Compound	Space group	Case	Theory	Calculated band gap [eV]
Rb₂NaScCl₆	Fm3̄m	on the lattice of Rb2NaAlCl6	GW (G0W0@HSE06)	7.81
Rb₃TlCl₄	I4/mmm	-	mTASK	6.24
AgAl5	Pmmm	-	SCAN	0.00
ordered Hf₀.₅Ti₀.₅Te₂	P2/m	at 1.5 GPa	HSE06+D3(BJ)	0.00